Computed values

DFT-PBEsol predicts that rhombohedral BiScSr<sub>2</sub>O<sub>6</sub> in R-3 (remark: without LO-TO splitting) has an ω<sub>max</sub>(Γ) of 695 cm-1.

DFT-HSE06 gives rhombohedral Ca<sub>4</sub>N<sub>2</sub>ClI in R-3m (biaxial ε<sub>∥</sub> = -2.4%, (11-20) plane) a softest optical mode frequency at q = 0 (negative if unstable) of 68.39 cm-1.

DFT-PBEsol gives rhombohedral sodium scandium chloride Na$_3$ScCl$_6$ in R$\bar{3}$, No. 148 a static relative permittivity of 7.3.

DFT-r2SCAN predicts that monoclinic Cd<sub>3</sub>ZnTe<sub>3</sub>S in Cm (remark: without LO-TO splitting) has an ω<sub>max</sub>(Γ) of 273 cm-1.

DFT-r2SCAN predicts that TiCu2 in P6/mmm (remark: without LO-TO splitting) has an ω<sub>max</sub>(Γ) of 243 cm-1.

DFT-r2SCAN predicts that hexagonal ZrYB<sub>4</sub> in P6/mmm (remark: doubtful: two programs disagree under PBEsol) has a c-axis resistivity due to electron-phonon scattering at 300 K of 11.21 μΩ cm.

SCAN+rVV10 gives tetragonal SnInAgSe<sub>4</sub> in I-4 a ΔH<sub>f</sub> of -0.41 eV atom⁻¹.

DFT-PBEsol gives Ag5Si in P-62m (remark: without LO-TO splitting) an ω<sub>max</sub>(Γ) of 197 cm-1.